Simulation summary

NiPSe3 in R3, -0.75% biaxial strain in the (0001) plane / rev-vdW-DF2 (remark: doubtful: the gap is so narrow that the bands may be inverted) / average electron effective mass: 0.56 m_0
monoclinic Al$_{3}$As$_{2}$Sb in Cm, no. 8, +3% biaxial strain in the (001) plane / DFT-LDA / average electron effective mass: 0.37 m_0
BaSrHf2O6 in P4/mmm, +1.2% shear strain between [110] and [001] / GLLB-SC (remark: doubtful: the result may have an error that comes from the set-up or the analysis) / average electron effective mass: 0.56 m_0
orthorhombic SnPbSi$_{2}$O$_{8}$ in Pmmm, no. 47, on the lattice of SnGeSi2O8 / DFT (PBEsol) / average electron effective mass: 0.32 m_0